At the r2SCAN meta-GGA level, inverse spinel magnesium cobaltite [Imma] shows a bulk modulus of 196 GPa.
According to r2SCAN meta-GGA, a Rb$_4$K$_4$Pt(130) slab [I4/m] (remark: perhaps lowered by a distortion) has a surface energy of 0.1 J/m².